First-principles data

Calculations on the ligand transfer O* + COCl2 → O-COCl* + Cl*, which hands Cl to a top Hf atom (originally bonded to 6 O) on clean m-HfO2(-111) (1.31 nm² surface cell) with rev-vdW-DF2//r²SCAN+rVV10 (remark: not checked against measurements; a lower path may exist; the saddle may be that of another motion) yield an activation barrier (from the adsorbed state) of 0.17 eV, a transition-state energy (relative to the separated reactants) of -0.55 eV, a reverse barrier of 1.94 eV and an overall barrier (largest rise from any state to a later one) of 0.17 eV.
With transition-state theory on HSE06-D3(BJ)//r²SCAN+rVV10, we obtain for the reaction O-H* + O-Sn(OH)3* → (O)2Sn(OH)2* + H2O (condensation; following O-H* + SnCl4 → O-SnCl3* + HCl and then O-SnCl3* + H2O → O-SnCl2(OH)* + HCl and then O-SnCl2(OH)* + H2O → O-SnCl(OH)2* + HCl and then O-SnCl(OH)2* + H2O → O-Sn(OH)3* + HCl; the grafted Sn is bonded to one O and one OH of the surface) on amorphous SiO2 with a surface OH density of 4.1 nm⁻² (1.45 nm² supercell) (remark: not checked against measurements; one patch of a glass that a learned potential made; the products lie above the transition state) a log10 of the rate constant of crossing the barrier in s⁻¹ (100 °C) of 8.6, a log10 of the rate constant of crossing the barrier in s⁻¹ (200 °C) of 9.4, a log10 of the rate constant of crossing the barrier in s⁻¹ (300 °C) of 9.9 and a log10 of the rate constant of crossing the barrier in s⁻¹ (400 °C) of 10.2.